{"formula": "rocksalt magnesium selenide", "xc": "Boltzmann equation in r2SCAN", "proportion of κL due to wave-like phonon tunnelling at 300 K (Boltzmann equation, r2SCAN) [%]": 1.01, "r2SCAN Boltzmann-transport lattice thermal conductivity anisotropy (highest/lowest direction) at 300 K": 1.00, "minimum principal component of κph(300 K) from the BTE at the r²SCAN level [W/(m K)]": 10.75, "⟨Γ/ω⟩ (phonon BTE, r2SCAN, 300 K) [%]": 3.21, "average κL at 300 K (BTE, r2SCAN) [W/(m K)]": 10.75}
{"formula": "Ag2InBS4", "sg": "I-4", "xc": "HSE06 hybrid DFT", "theoretical Eg^dir [eV]": 2.41, "crystallographic density Dx [g/cm3]": 4.81, "formation energy with respect to competing phases [meV atom⁻¹]": 32}
{"formula": "cubic zinc sulfide", "case": "temperature: 300", "xc": "Boltzmann equation in r2SCAN+rVV10", "average κL at 300 K (BTE, r2SCAN) [W/(m K)]": 38.61, "minimum principal component of κph(300 K) from the BTE at the r²SCAN level [W/(m K)]": 38.61, "r2SCAN Boltzmann-transport lattice thermal conductivity anisotropy (highest/lowest direction) at 300 K": 1.00, "⟨Γ/ω⟩ (phonon BTE, r2SCAN, 300 K) [%]": 1.53, "proportion of κL due to wave-like phonon tunnelling at 300 K (Boltzmann equation, r2SCAN) [%]": 1.14, "measured": "thermal conductivity = 0.26 W/(cm K), or 26 W/(m K) (zincblende, 300 K)"}
{"formula": "DyMnFe(013) surface", "sg": "Imma", "xc": "r2SCAN meta-GGA", "work function φ [eV]": 3.41}
{"formula": "Ba2PrOsO6", "sg": "C2/m", "xc": "HSE06 hybrid DFT", "remark": "4f levels left out", "theoretical energy gap [eV]": 2.03}
{"formula": "Ti2In2N(0001) surface", "sg": "R-3m", "xc": "r2SCAN meta-GGA", "work function φ [eV]": 4.00}
{"formula": "TiCoGe", "sg": "P-62m", "xc": "r2SCAN+DMFT at 600 K with a fixed double counting", "relative resistivity variation (assumed scattering rate 1/τ → 0.1/τ) [%]": 71}
{"formula": "CaMg2F6", "sg": "C2/m", "xc": "r2SCAN meta-GGA", "theoretical Eg^dir [eV]": 7.98}
{"formula": "Cu2SiSe3", "sg": "Cc", "xc": "HSEsol", "formation energy [eV atom⁻¹]": -0.43}
{"formula": "rubicline (RbAlSi3O8)", "xc": "r2SCAN meta-GGA", "shear modulus μ [GPa]": 31, "tensile modulus [GPa]": 79}
{"formula": "Hf2AlN MAX phase", "xc": "r2SCAN+rVV10, quasi-harmonic to first order", "mean linear CTE (300–1000 K, r2SCAN) [10⁻⁶/K]": 7.6, "thermal pressure coefficient αK_T at 300 K calculated with r²SCAN [MPa/K]": 3.37, "r2SCAN-calculated mean Grüneisen constant at 300 K": 1.47, "average linear CTE at 300 K (r2SCAN) [10⁻⁶/K]": 6.8, "linear thermal expansion coefficient along the a axis at 300 K (r2SCAN) [10⁻⁶/K]": 6.6, "r2SCAN lattice thermal expansion coefficient (1/b)(db/dT) at 300 K [10⁻⁶/K]": 6.6}
{"formula": "Sc5Se6", "sg": "C2/m", "xc": "r2SCAN meta-GGA", "B0 [GPa]": 74}
{"formula": "Heusler Pd2MnSb", "sg": "Fm-3m", "xc": "r2SCAN meta-GGA", "bandwidth of hyperbolic dispersion [eV]": 0.00, "CIELAB chroma": 5.4, "lightness index L*": 74, "a* (CIE 1976 L*a*b*)": -5, "b* value": 1, "smallest eigenvalue of the plasma frequency tensor [eV]": 5.24}
{"formula": "Ca3MoO6", "sg": "Cmc2_1", "xc": "r2SCAN meta-GGA", "shear modulus μ [GPa]": 27, "tensile modulus [GPa]": 70}
{"formula": "NaAs", "sg": "P2_12_12_1", "xc": "AMSET without the carriers' screening of phonons (r2SCAN's bands fitted to HSE06's, with spin-orbit coupling)", "hole mobility at 600 K (AMSET) [cm² V⁻¹ s⁻¹]": 6, "AMSET-calculated p-type power factor maximized over carrier concentration at 600 K [μW/(cm K²)]": 3.4, "Seebeck coefficient calculated with AMSET at 600 K and a hole concentration of 10¹⁹ cm⁻³ [μV/K]": 399, "ZT_max (p-type, T = 600 K, κph assumed)": 0.19, "μh (AMSET, 600 K, second-best axis) [cm² V⁻¹ s⁻¹]": 6, "polar optical phonon scattering rate of holes in the pure crystal at 600 K [per ps]": 285.9}
{"formula": "TiNb4C4", "sg": "I4/m", "xc": "OFR2", "mean atomic volume [Å3/atom]": 12.2}
{"formula": "ScV2O6", "sg": "Cm", "xc": "r2SCAN+U", "shear modulus μ [GPa]": 72, "tensile modulus [GPa]": 184}
{"formula": "Gd2ZrO5", "sg": "P21/c", "xc": "r2SCAN meta-GGA", "min. optical phonon freq. [cm^-1]": 70}
{"formula": "Hg3SeS2", "sg": "Cc", "xc": "HSE06 hybrid DFT", "theoretical Eg^dir [eV]": 0.15, "crystallographic density Dx [g/cm3]": 7.61, "formation energy with respect to competing phases [meV atom⁻¹]": 3}
{"formula": "KAg3Zn2", "sg": "Cmcm", "xc": "r2SCAN meta-GGA", "mean atomic volume [Å3/atom]": 21.8}
{"formula": "Zn4BeS5", "sg": "I-4", "xc": "r2SCAN+rVV10", "net spin moment [μ_B/atom]": 0.00}
{"formula": "MgAuIn(0001) surface", "sg": "P-62m", "xc": "r2SCAN meta-GGA", "surface energy per unit area [J/m^2]": 0.76}
{"formula": "Hf4C3", "sg": "C2/m", "xc": "r2SCAN+rVV10, from the optical spectrum", "Drude plasma frequency [eV]": 3.94}
{"formula": "SnO(SO4)", "sg": "C2/c", "case": "(110)-oriented surface", "xc": "r2SCAN meta-GGA", "surface energy per unit area [J/m^2]": 0.45}
{"formula": "Li3Ni4Cu", "sg": "Pmna", "xc": "r2SCAN meta-GGA", "crystallographic density Dx [g/cm3]": 6.10, "formation energy with respect to competing phases [meV atom⁻¹]": 39, "cohesive energy Ec [eV atom⁻¹]": 3.37, "N(EF) [per eV per atom]": 0.58}
{"formula": "K3LiAu8", "sg": "R3m", "xc": "the Boltzmann equation for a metal (r2SCAN, scaled by Ziman's formula, with PBEsol's spin-orbit correction)", "phonon-limited resistivity at 77 K from the Ziman formula (r2SCAN, including any spin-orbit correction) [micro-ohm cm]": 7.36}
{"formula": "cadmium tin phosphide chalcopyrite", "xc": "Boltzmann equation in r2SCAN+rVV10", "proportion of κL due to wave-like phonon tunnelling at 300 K (Boltzmann equation, r2SCAN) [%]": 0.61, "r2SCAN Boltzmann-transport lattice thermal conductivity anisotropy (highest/lowest direction) at 300 K": 1.01, "minimum principal component of κph(300 K) from the BTE at the r²SCAN level [W/(m K)]": 16.68, "⟨Γ/ω⟩ (phonon BTE, r2SCAN, 300 K) [%]": 0.48, "average κL at 300 K (BTE, r2SCAN) [W/(m K)]": 16.71, "orientationally averaged lattice contribution to the thermal conductivity for a crystallite size of 20 nm at 300 K (vdW-corrected r2SCAN) [W/(m K)]": 2.59, "measured": "thermal conductivity = 14 W/(m K) (chalcopyrite, 300 K)"}
{"formula": "SrZnBi2(112) surface", "sg": "Cmcm", "xc": "r2SCAN+rVV10", "work function φ [eV]": 3.75}
{"formula": "Tl2Ag2GeTe4(100) surface", "sg": "P2/c", "xc": "r2SCAN+rVV10", "surface energy per unit area [J/m^2]": 0.10}
{"formula": "SrV4S8", "sg": "R3m", "xc": "r2SCAN meta-GGA", "formation energy [eV atom⁻¹]": -1.19}
{"formula": "CuZn2AlS4", "sg": "I-42m", "case": "temperature: 300, carriers: electrons, doping: 19", "xc": "r2SCAN meta-GGA", "best-to-worst-axis S²σ ratio at 300 K from AMSET, at the electron concentration that maximizes the best-axis S²σ": 1.0, "peak dimensionless figure of merit for electron carriers at 300 K with an assumed phonon thermal conductivity κph": 0.14, "deformation potential constant E1 for electrons [eV]": 6.5, "ε∞ used in AMSET": 5.7, "εs (AMSET input)": 8.3, "effective polar-mode energy Epo [meV]": 42}
{"formula": "Zn4TeSe3", "sg": "R3m", "xc": "HSEsol", "mean atomic volume [Å3/atom]": 23.7}